According to transition-state theory on rev-vdW-DF2//r2SCAN+rVV10, the reaction O-H* + BCl3 → O-BCl2* + HCl on NH2/OH/NH-terminated amorphous Si2N2O (1.7, 3.4 and 3.4 groups/nm², respectively) (1.18 nm² surface unit cell, gas-phase pressure of 10 Pa) (remark: this method missed its lab check on sticking probabilities; a lower path may exist; a proton moves first, over the path's highest saddle; includes a surface proton's move; its edge-sharing tetrahedra may be unusually reactive; one patch of a glass that a learned potential made; the slab has a lower form) has an Arrhenius activation energy of the reaction from the adsorbed state at 250 °C of 0.24 eV and a log10[k(250 °C)/s⁻¹] for the adsorbed precursor state reacting of 10.9.
According to HSE06, gallium-site lithium (Li(Ga)) in monoclinic Ga2O3 (at the Ga site with 4 O neighbors (average distance 1.84 Å), spin moment 2 μB in the 0 charge state and 1 μB in the -1 charge state) has a total mass-weighted distortion ΔQ (0/-1) of 2.33 amu^½ Å and a largest atom displacement on changing charge state, 0/-1 of 0.22 Å.
According to a collision-limit estimate on ωB97M(2)//PBE0-D3(BJ), the gas-phase reaction ReCl(CO)5 → Re(CO)5 + Cl (remark: not checked against measurements) has a log₁₀ of the upper-bound high-pressure-limit rate coefficient in s⁻¹ at 200 °C of -23.7, a log₁₀ of the upper-bound high-pressure-limit rate coefficient in s⁻¹ at 300 °C of -16.6 and a log₁₀ of the upper-bound high-pressure-limit rate coefficient in s⁻¹ at 400 °C of -11.6.
According to r2SCAN ΔSCF on r2SCAN+rVV10 geometries, an O atom (in CO; bonded to C) of reacted CO (inserted into a surface Si-Si bond) on Si(100)-(2×1), with one F on each dimer atom (coverage 0.85 per nm²) (remark: not checked against measurements; other products may be lower; less sure, as electrons probably drifted into a level that the hole pulls down) has a ΔBE(O 1s) vs. O bonded to C in CO(g) of -5.67 eV and a screening contribution to the O 1s binding energy shift with respect to O bound to C in gaseous CO of -4.81 eV.
At the rev-vdW-DF2 level, gaseous Cu3(C5H7N2)3 (C5H7N2 has SMILES Cc1cc(C)[n-]n1) (from the crystal with space group P-1, 2 formula units per primitive cell) shows a μ of 0.01 D and a ⟨Cu–N⟩ of 1.842 Å.
At the RPBE//rev-vdW-DF2 level, the surface reaction CHNH* → HCN* + H* on the Si-terminated PtSi(011) surface (axes b < a < c) (remark: not checked against measurements) shows a ΔrE for separately adsorbed species of -0.22 eV.
According to PBEsol (partly with r2SCAN force constants) + T-matrix and Boltzmann transport, tin-site vanadium in rutile SnO2 (+1 charge state, 1 × 10²⁰ defects per cm³, excluding phonon scattering by free carriers) (remark: the same calculation in r2SCAN missed its lab check on dopants that give free carriers; the defect's scattering is probably a little low; the change in the bonds probably reaches beyond the atoms calculated) has a lattice thermal conductivity perpendicular to the c axis at 300 K of 26.0 W/m-K and a κL ∥ c at 300 K of 36.6 W/m-K.
According to HSE06, N_O accompanied by added F near the interface of an a-SiO2 layer on a-InGaZnO4 (model #2) (d_int = 1.5 Å (in a-InGaZnO4, from interface #1)) (remark: one site in one model; includes a wider rearrangement of the stack; not checked against measurements) has an energy required to remove the F atom to a free neutral atom at fixed defect charge +2 of 3.79 eV, an energy required to remove the F atom to a free neutral atom at fixed defect charge +1 of 3.01 eV, an energy required to remove the F atom to a free neutral atom at fixed defect charge 0 of 3.79 eV, a dissociation energy for release of a free F atom, EF at midgap of a-InGaZnO4 of 3.46 eV and an E_bind of F (isolated-atom reference, positive = stable against loss of the atom), EF at the amorphous InGaZnO4 CBM of 3.79 eV.
According to r2SCAN on HSE06 geometries, a carbon–aluminum defect pair (C(Si)–Al(Si)) in α-quartz SiO2 (charge +1, spin 1, about C1 symmetry, nucleus: O with 1 Si at 1.66 Å, with the most spin) (remark: in a test radical the isotropic part was over 25% off the all-electron value) has a Fermi contact hyperfine coupling a_iso of ¹⁷O of -46.5 MHz and an A_dip(¹⁷O) (A∥ = A_iso + 2A_dip) of -66.1 MHz.
At the r2SCAN+rVV10 level, tricarbonyl(1,3-cyclohexadiene)ruthenium adsorbed on bare Cu(111) (coverage 1.14 per nm², reacted: split into RuC8H8O2 (on Cu) and CO (on Cu), 1 Ru-C bond opened) (remark: this method missed its lab check; other products may be lower) shows an E_ads for reactive adsorption from the gas phase (negative if exothermic) of -1.91 eV.
According to rev-vdW-DF2, the N2H4* + O* → NH2NH* + OH* step on the (0001) surface of Ru has a length of the breaking N-H bond in the transition state of 1.37 Å, a d(H–O) at the transition state for the incipient bond of 1.17 Å, an absolute value of the transition-state imaginary frequency, frozen slab of 887 cm⁻¹, a transition-state net Bader charge of the adsorbate of -0.73 e and a zero-point energy correction to the forward activation energy of -0.14 eV.
According to LDA, Ca and Si co-doped wurtzite Al0.75Sc0.25N (2.08% and 2.08% of cation sites, respectively) (σ = 0, single SQS configuration, Al34Sc12SiCaN48) has a low-frequency dielectric constant for E ⊥ c, clamped cell of 9.54 and a static dielectric tensor component ε33 at fixed strain of 12.65.
At the PBEsol level, migration of Cu atoms along the symmetric Σ7 [-111] tilt grain boundary on the (321) plane in fcc Au (remark: the same calculation in r2SCAN missed its lab check; may depend on the cell's width) shows an Em of the Cu interstitial/interstitialcy along [-111] of 1.02 eV and an Em of the Cu interstitial/interstitialcy along [1-45] of 1.02 eV.
At the ωB97M-V//ωB97X-D3(BJ) level, the reaction Mn(OAc)(g) + e⁻ → Mn⁺(g) + OAc(g) + 2e⁻ (remark: not checked against measurements) shows a thermochemical onset at 0 K of 11.13 eV.
According to LDA, tetragonal P42/nmc Hf0.5Zr0.5O2 (on a (111) polar-phase template at 0% epitaxial strain, in its own energetically favored orientation, one Hf16Zr16O64 quasirandom configuration) (remark: the same calculation in r2SCAN+rVV10 missed its lab check; functionals disagree widely) has a mean static relative permittivity at constant strain of 47.3, an out-of-plane static dielectric constant (constant strain, fourfold axis ~55° from the surface normal) of 48.3, a smallest principal value of εr^S (static) of 19.0, an intermediate principal value of the clamped static dielectric tensor of 56.9 and a largest principal static relative permittivity ε^S of 65.8.
According to r2SCAN, zinc-blende-type Al0.67Sc0.33N alloyed with Gd at a cation fraction of 16.7% (σ = 0, single SQS configuration, Al24Sc16Gd8N48) (remark: not checked against measurements) has a ΔE relative to wurtzite of 143.8 meV per formula unit.
According to ωB97M-V/SMD//B3LYP-D4, the second intermediate in the aqueous cleavage of the Si-N bond of Si(NHSiH3)3-NH2 (a cluster model of silicon nitride) by HF with H3PO4 (3 further explicit waters, etchant at 1 mol/L, its parts already together, associative path; at this point: adduct) has a Si–N(leaving group) Wiberg bond index of 0.42, a q_IAO(central Si) of 1.71 e, a partial charge on the leaving nitrogen from intrinsic atomic orbital analysis of -0.77 e and a Wiberg bond index of the newly formed Si–O bond of 0.52.
According to HSE06 on r2SCAN geometries, GaAs:Cd (F-43m, [Cd] = 1.4×10²¹ cm⁻³, 6.25% of the Ga sublattice) (periodic dopants in charge state q = 0, undoped lattice parameters from r2SCAN, w/o SOC) (remark: not checked against measurements) has a cell volume times rms matrix element of the dopant potential between valence states separated by 0.78 Å⁻¹ and lying 0.29 eV from the band edge of 95 eV Å³.
According to r2SCAN with semicore states, an In atom (bonded to 5 O at 2.07 to 2.27 Å) in amorphous oxide of In and Ga in the atomic ratio 1:1 (quenched sample no. 3, free of defects) (remark: such values missed their lab check, which had only other elements; a learned potential made the glass) has a ¹¹⁵In quadrupolar coupling constant C_Q of -161 MHz.
According to PBEsol, rock salt-type AlN:In (33.3% of cations) (σ = 0, single SQS configuration, Al32In16N48) (remark: not checked against measurements) has a lattice constant a of 4.288 Å.
According to PBEsol ΔSCF on HSE06 geometries, an O atom (bonded to 1 H at 1.03 Å, 1 Si at 1.65 Å and 1 Ga at 1.94 Å; bonded to the added H; 1.8 Å into the amorphous SiO2 from the interface at the N face (000-1) of GaN) at interstitial H (charge +1; 2.4 Å into the amorphous SiO2 from the interface at the N face (000-1) of GaN) in a stack of SiO2/GaN (polar faces) (remark: atoms' shifts narrowly missed their lab check; one small model of the interface) has an O 1s CLS vs. mean BE inside defect-free a-SiO2 of 1.60 eV, an O 1s core-level shift in the initial-state approximation, relative to the average for atoms inside the amorphous SiO2 in the absence of the defect of 2.13 eV and a core-hole relaxation contribution to the O 1s chemical shift vs. the defect-free a-SiO2 interior average of -0.53 eV.
According to ωB97M(2)//PBE0-D3(BJ), the gas-phase reaction NiBr2 + NH3 → NiBr(NH2) + HBr (remark: not checked against measurements) has a ΔrH(298 K) of 93.8 kJ mol⁻¹.
At the r2SCAN+rVV10 level, an F atom (in a molecule with no bond to the surface; bonded to S; F-S 1.55 Å; one of 2 alike) of intact adsorbed SF4 on am-Al2O3 with a surface OH concentration of 7.2 per nm² (surface coverage 0.90 nm⁻²) (remark: one small patch, and a learned potential made the glass; the surface is metastable, as it has a lower form; partly dissociated, with a bond stretched by over 18%; at best metastable, as a reacted form is lower) shows a height along the surface normal, measured from the adsorbate-free slab's topmost heavy atom of 1.2 Å.
At the transition-state theory on r2SCAN+rVV10 level, the reaction [C6H6N]* + Hf(NMe2)4 → NMe2* + [C6H6N]Hf(NMe2)3 (Hf(NMe2)4 = tetrakis(dimethylamido)hafnium) at a full inhibitor layer of aniline (bound by aniline + OH* → C6H6N* + H2O; 4.2 per nm²), less one molecule per cell, on Cu2O(100) with 5.6×10¹⁴ cm⁻² bridging OH (copper native oxide model) (1.43 nm² surface unit cell, gas-phase pressure of 10 Pa) (remark: not checked against measurements; a higher saddle may lie on the way; an unconfirmed saddle; with estimated vibrations) shows a log10 of the attempt frequency for reaction from the adsorbed state in s⁻¹ at 250 °C of 8.8 and a log10[k(250 °C)/s⁻¹] for the adsorbed precursor state reacting of -16.2.
At the r2SCAN level, a Ga atom (bonded to 5 O at 1.90 to 2.05 Å) in amorphous 3:1:1 indium-gallium-zinc oxide (quenched sample no. 1, free of defects) (remark: such values missed their lab check; a learned potential made the glass) shows a ⁷¹Ga quadrupole coupling constant (C_Q) of 16.1 MHz and an asymmetry ηQ of the quadrupole coupling tensor of 0.11.
At the LAK on r2SCAN geometries level, a Zn atom (bonded to 5 O; 3.36 Å from the defect) at interstitial H (charge -1; as H on metal; nearest metals In at 1.7 Å, Ga at 2.5 Å, Ga at 2.6 Å, Ga at 3.3 Å and Ga at 3.3 Å) in amorphous 2:2:1 indium-gallium-zinc oxide (remark: such values missed their lab check; a learned potential made the glass; the structure isn't a minimum in HSE06; usually not the lowest form at this charge) shows a ⁶⁷Zn quadrupolar coupling constant C_Q of 9.1 MHz.
At the TASK on r2SCAN geometries level, 4H-SiC (P63mc) with N on 6.25% of the C sites (3.0×10²¹ cm⁻³) (periodic array of neutral dopants, site beside 4 Si (quasi-cubic), at the undoped r2SCAN lattice, site symmetry 3m, no spin-orbit coupling) (remark: not checked against measurements; another form is close in energy, and other methods may prefer it) shows a number of conduction-band electrons per donor of 1.
At the RPBE//PBE0-D3(BJ) level, the gas-phase reaction CHCCHCHCHO → CHCHCCH + HCO (remark: not checked against measurements) shows a heat of reaction, ΔH, at 298 K of 382.5 kJ mol⁻¹.
According to PBEsol, BaTiO3 [P4mm] (tetragonal perovskite structure, in tension along [100], other stresses relaxed) (remark: the same calculation in r2SCAN missed its lab check; in r2SCAN the structure is unstable, or nearly so, even before it's strained; earlier instabilities weren't tested) has an ideal strength in tension (first peak of the true stress vs. strain curve) of 21.7 GPa.
According to LAK on r2SCAN geometries, a Zn atom (bonded to 4 O at 1.89 to 2.09 Å) in amorphous In-Ga-Zn oxide (In:Ga:Zn = 1:3:6) (defect-free, quenched sample 3) (remark: such values missed their lab check; a learned potential made the glass) has a ⁶⁷Zn quadrupolar coupling constant C_Q of 30.5 MHz.
According to r2SCAN+rVV10, a 5-atom copper cluster adsorbed on the hydrogen-passivated 4H-SiC(0001) surface (one H per outermost Si) (lowest-lying isomer found, unreacted with the support) (remark: this method missed its lab check; rests on an intact structure that is metastable against reacting with the surface) has a binding energy per atom relative to isolated adatoms (positive = bound) of 1.45 eV, a detachment energy of one atom to an isolated adatom of 1.94 eV, a formation energy per atom with respect to bulk metal of 1.94 eV, an E_bind per atom, free-atom reference (positive = stable) of 2.19 eV and a fragmentation energy into adsorbed clusters of 3 and 2 atoms of 1.99 eV.
According to G₀W₀@r2SCAN, amorphous InGaZnO4 (cooled at 270 K/ps) (remark: a learned potential made the glass; larger cells give narrower gaps) has a calculated Eg (incl. band tails) of 2.87 eV.